Crystal & System & Theory & Remark & Electron affinity (from the bulk band edge, mean of both faces) [eV] \\
\hline
freestanding HfO2 membrane with (110) faces and 8 cation layers, derived from the polar oIII polymorph (Pca2_1) & polar axis c, with 3 × (O replaced by NH) on each face per 36 Å² cell & HSE06 on r2SCAN+rVV10 geometries & not checked against measurements; sensitive to the arrangement of H; the k-mesh can miss a band edge & 0.69 \\